Simulation summary

According to r2SCAN+rVV10, TiMoSeTe3 in P-6m2 has a theoretical density of 6.623 g/cm³, an average nearest-neighbor distance of 2.702 angstrom, a unit cell dimension a of 3.582 angstrom, a cell parameter along the c axis of 27.32 angstrom and a mean distance d_avg of the 6 nearest atoms from the Ti site of 2.675 angstrom.
According to DFT (r2SCAN), MnCu4In3 in P3m1 has a theoretical density of 7.952 g/cm³, an average nearest-neighbor distance of 2.631 angstrom, a unit cell dimension a of 3.049 angstrom, a cell parameter along the c axis of 16.95 angstrom and a mean distance d_avg of the 12 nearest atoms from the Mn site of 2.826 angstrom.
According to DFT (r2SCAN), Nb3C2N in Immm has a theoretical density of 7.893 g/cm³, an average nearest-neighbor distance of 2.201 angstrom, a unit cell dimension a of 3.156 angstrom, a unit-cell edge length b of 4.436 angstrom, a cell parameter along the c axis of 9.518 angstrom and a mean distance d_avg of the 6 nearest atoms from the Nb site of 2.232 angstrom.
At the DFT (r2SCAN) level, La4ZnPdN4 in Cmmm shows a theoretical density of 7.251 g/cm³, an average nearest-neighbor distance of 2.180 angstrom, a unit cell dimension a of 5.302 angstrom, a unit-cell edge length b of 12.71 angstrom, a cell parameter along the c axis of 5.324 angstrom and a mean distance d_avg of the 2 nearest atoms from the Zn site of 1.942 angstrom.
According to DFT (r2SCAN), Pd6AuLi in P4/mmm has a theoretical density of 11.74 g/cm³, an average nearest-neighbor distance of 2.723 angstrom, a unit cell dimension a of 3.911 angstrom, a cell parameter along the c axis of 7.791 angstrom and a mean distance d_avg of the 12 nearest atoms from the Li site of 2.728 angstrom.
At the DFT (r2SCAN) level, CuAl2O4 in Fd-3m ([001] axis strained uniaxially by -0.5%) (remark: doubtful: the cells may differ in a second way, such as a distortion that only some of them made, so their differences needn't come from the stated change) shows a theoretical density of 4.533 g/cm³, a d_min(Al–first shell) of 1.906 angstrom, a largest Al–ligand distance in the first coordination shell of 1.935 angstrom and an average lateral strain of 0.825 %. Experimentally, unstrained CuAl2O4 (spinel, Fd-3m) has a density of 4.55 g/cm³ (X-ray density).
According to DFT (r2SCAN), Nb3Os in P4/mmm has a theoretical density of 11.62 g/cm³, an average nearest-neighbor distance of 2.792 angstrom, a unit cell dimension a of 4.567 angstrom, a cell parameter along the c axis of 3.215 angstrom and a mean distance d_avg of the 8 nearest atoms from the Os site of 2.792 angstrom. In the lab, Nb3Os (Pm-3n) shows a density of 11.59 g/cm³.
At the DFT-PBEsol level, Pu3Ga in P4mm shows a theoretical density of 17.12 g/cm³, an average nearest-neighbor distance of 2.625 angstrom, a unit cell dimension a of 4.553 angstrom, a cell parameter along the c axis of 3.750 angstrom and a mean distance d_avg of the 12 nearest atoms from the Ga site of 3.067 angstrom. Experiment gives Pu3Ga (α (low temperature), partially ordered SrPb3 type, P4/mmm) a density of 14.42 g/cm³ (X-ray).
At the DFT (r2SCAN) level, ordered Li0.5Na0.5TaSe3 in Amm2 shows a theoretical density of 4.174 g/cm³, an average nearest-neighbor distance of 2.468 angstrom, a unit cell dimension a of 8.038 angstrom, a unit-cell edge length b of 7.410 angstrom, a cell parameter along the c axis of 11.56 angstrom and a d_avg (Se site to first-shell neighbours) of 2.542 angstrom.
According to DFT (r2SCAN), BaAgCrTe3 in P21/m (spins alternating (010) planes) has a theoretical density of 6.377 g/cm³ and an average nearest-neighbor distance of 2.909 angstrom.
At the DFT-PBEsol level, LiAuZn2Ge in I4mm shows a theoretical density of 7.972 g/cm³, an average nearest-neighbor distance of 2.581 angstrom, a unit cell dimension a of 3.740 angstrom, a cell parameter along the c axis of 12.13 angstrom and a mean distance d_avg of the 16 nearest atoms from the Li site of 3.243 angstrom.
At the DFT-PBEsol level, MoCoCu2 in P4/mmm shows a theoretical density of 9.608 g/cm³, an average nearest-neighbor distance of 2.433 angstrom, a unit cell dimension a of 3.441 angstrom, a cell parameter along the c axis of 4.116 angstrom and a mean distance d_avg of the 12 nearest atoms from the Cu site of 2.599 angstrom.